formula, symmetry, theory, remark, volume [A^3/atom]
orthorhombic intermetallic TiPtNiAl₃, Amm2, EAM (force field), doubtful: it relaxed to a cell whose proportions differ from the given one's by over 8%, 15.2